First-principles data

HSE run on MgHg2ZnTe4 (space group R3m) finished: calculated min. direct gap = 0.979 eV
SevenNet-l3i5 (machine-learned potential) run on LuZnGe (space group P63/mmc), on the lattice of LaZnGe finished: bulk modulus B_0 = 41 GPa
r²SCAN run on Mn₄CaBaAs₄ (space group Pm, No. 6), +2% (001) biaxial strain, out-of-plane dimension fixed finished: net spin moment = 0.00 Bohr magnetons per atom
GGA-PBEsol run on TiTaNiCu2 (space group P4/nmm), -2.4% biaxial strain in the (110) plane finished: cell volume per atom = 13.0 Å³ per atom
GGA-PBEsol run on Mo₆Ta (space group I4/mmm, No. 139) finished: formation energy = -0.08 eV per atom
DFT-LDA run on MnPdPtFe (space group I-4m2, No. 119) finished: net spin moment = 0.12 Bohr magnetons per atom
GGA-PBEsol run on NiCoPt₄ (space group P4/nmm, No. 129), under +4.5% shear between [110] and [001] finished: mean density of states in a window of roughly ±0.4 eV centred on E_F = 1.226 states/eV per atom, spin polarisation of the electronic states near the Fermi level = -35.12 %, largest single-site spin moment (m_max) = 2.008 μB, energy relative to the unstrained structure = 11.41 meV per atom, shear component of the stress tensor = 5.893 GPa
GGA-PBEsol run on Cr7Sn (space group Pm-3), on the lattice of Cr7Ge finished: mean density of states in a window of roughly ±0.2 eV centred on E_F = 0.813 states/eV per atom
r²SCAN run on IrPtBaSi₂ (space group I-4m2, No. 119) finished: cell volume per atom = 21.2 Å³ per atom
rMS-RPBEl run on Sr2PtHg (space group R3m) (remark: doubtful: it includes the strain energy of another functional's geometry) finished: formation energy = -0.52 eV per atom
GGA-PBEsol run on LiZrPdAl (space group P42/mmc) finished: mean density of states in a window of roughly ±0.4 eV centred on E_F = 0.469 states/eV per atom, energy difference ΔE with respect to the F-43m ordered configuration = 148.6 meV per atom
DFT-LDA run on FeUS₃ (space group Cmcm, No. 63) finished: formation energy = -1.13 eV per atom
GGA-PBEsol run on InBPAs (space group Pmn21) (remark: without LO-TO splitting) finished: highest-frequency Γ mode without LO–TO splitting = 683 cm⁻¹
MACE-MPA-0 (machine-learned potential) run on GaIn₃As₂Sb₂ (space group Pm, No. 6) finished: Debye temperature Θ_D from the average sound velocity = 200.8 K
HSE run on GaSnAgF₆ (space group P3, No. 143), -0.75% equibiaxial strain in (0001) finished: calculated E_g = 5.03 eV
HSE run on CoNi3Al4 (space group P4/mmm) finished: net spin moment = 0.22 Bohr magnetons per atom